DFT results

CaMg2Sb2 [P-3m1], +2.4% biaxial strain in the (10-10) plane by GW (G₀W₀@PBE) → theoretical band-gap energy 1.42 eV
CoNiBr4 (cobalt nickel bromide), sheet, +2.25% equibiaxial in-plane strain by LDA+U → highest spin moment of any atom 2.653 Bohr magnetons
cupric chloride (CuCl2), sheet, +3% in-plane uniaxial strain perpendicular to the shortest lattice vector, other dimensions fixed by PBEsol+U (remark: doubtful: it relaxed to a cell whose proportions differ from the given one's by over 8%) → electron affinity (EA) 6.04 eV
orthorhombic CdMg3S2Te2 [Cmm2, no. 35] by DFT (r2SCAN) → hole effective mass mh* harmonically averaged over directions 0.503 m0
monoclinic intermetallic W3Mo [P2/m, no. 10] by DFT (PBE) → average DOS within approximately ±0.2 eV of the Fermi level 0.491 states/eV per atom
SiO2 [C2/c], +3% uniaxial strain along [001] by DFT (PBE) → longest O–neighbour distance in the first coordination sphere 1.627 Å
trigonal GaAlN2 (gallium aluminum nitride) [P3m1, no. 156], uniaxial strain ∥ [1-100]: -0.5% by HSE06@PBE → theoretical minimum direct band gap 4.209 eV
rocksalt scandium mononitride, +3% biaxial strain parallel to (001) by DFT (LDA) → softest optical mode frequency at q = 0 (negative if unstable) 210.5 cm-1
Co3NiSi8 [Pmmm], +3% uniaxial strain along [001], other dimensions held by DFT (PBE) → average nearest-neighbor distance 2.335 Å, shortest Co nearest-neighbour distance 2.330 Å, longest Co–neighbour distance in the first coordination sphere 2.369 Å
wurtzite AlAs [P63mc] by GFN1-xTB (tight binding) → bulk modulus K 67 GPa [lab value: AlAs (zincblende, F-43m): bulk modulus 77 GPa]
cubic intermetallic YHg [Pm-3m, no. 221], -2% biaxial strain parallel to (001) by DFT (PBEsol) → average DOS within approximately ±0.2 eV of the Fermi level 1.141 states/eV per atom, average band velocity magnitude at EF 3.259 10⁵ m/s, E_strained − E_unstrained 4.938 meV atom⁻¹, average of the two in-plane principal stresses (tension taken as positive) -1.395 GPa
trigonal CrNiTe2 (chromium nickel telluride) [P-3m1, no. 164] by DFT (PBE) → net magnetic moment μ 0.66 μB/atom
cobalt(II) chloride (CoCl2), sheet, +2% in-plane uniaxial strain perpendicular to the shortest lattice vector, other dimensions fixed by PBE+U → net magnetic moment μ 1.00 μB/atom
NaVSe2 [R-3m], on the lattice of NaInSe2 by DFT (PBEsol) → net magnetic moment μ 0.50 μB/atom
orthorhombic intermetallic Ag3CuCo2Sn2 [Amm2, no. 38], uniaxial strain ∥ [100]: +3% by DFT (PBEsol) → cell parameter a 4.639 Å, lattice parameter b 5.643 Å, lattice constant c 9.662 Å, density 9.749 g/cc, average nearest-neighbor distance 2.644 Å, shortest Co nearest-neighbour distance 2.388 Å
tetragonal Sr2TiNbO6 (strontium titanium niobium oxide) [P4/mmm, no. 123] by AM05 → average DOS within approximately ±0.2 eV of the Fermi level 0.187 states/eV per atom
tetragonal ScCu2PS2 [I4/mmm, no. 139], uniaxial strain ∥ [100]: -1% by optB86b-vdW → average DOS within approximately ±0.2 eV of the Fermi level 0.731 states/eV per atom
tetragonal intermetallic In3Sn [I4/mmm, no. 139] by PET-OMat-S (machine-learned potential) → Voigt–Reuss–Hill shear modulus 4.93 GPa, VRH-averaged elastic modulus E 14.19 GPa, elastic stiffness coefficient c11 40.12 GPa, elastic stiffness coefficient c12 37.65 GPa, elastic stiffness coefficient c13 36.25 GPa, elastic stiffness coefficient c33 42.05 GPa
triclinic sodium orthostannate (Na4SnO4) [P-1, no. 2], uniaxial strain ∥ [001]: +1% by DFT (PBE) → E_strained − E_unstrained 0.273 meV atom⁻¹, σ (uniaxial, tension positive) 0.539 GPa
PbHgTe2 [P3m1] by DFT (LDA) (remark: doubtful: the gap is so narrow that the bands may be inverted) → hole effective mass mh* harmonically averaged over directions 0.386 m0
cubic BST50 (BaSrTi2O6) [Fm-3m, no. 225] by DFT (PBEsol) → cell volume per atom 12.2 A^3/atom
tetragonal Al3InN4 (aluminum indium nitride) [I4/mmm, no. 139], uniaxial strain ∥ [001]: +1.2% by HSE06@PBE → theoretical band-gap energy 3.35 eV
rhombohedral ScBi2FeO6 (scandium bismuth iron oxide) [R3, no. 146] by revPBE (remark: not the ground state) → highest spin moment of any atom 3.961 Bohr magnetons
Ge2SiC [P3m1], at 16 GPa by GFN1-xTB (tight binding) → cell volume per atom 16.4 A^3/atom